First-principles data

Substitutional Mn on the Ga site in wurtzite GaN (charge +1, spin 3/2, about Cs symmetry, nucleus: Mn with 4 N at 1.87 to 1.91 Å, part of the defect and with the most spin) was studied in r2SCAN on HSE06 geometries (remark: transition-metal guests' couplings missed their lab check; the orbital term is left out, and may be large), where its isotropic ⁵⁵Mn hyperfine coupling a equals -67.2 MHz and its axial ⁵⁵Mn hyperfine coupling b (A∥ = a + 2b) equals -26.1 MHz.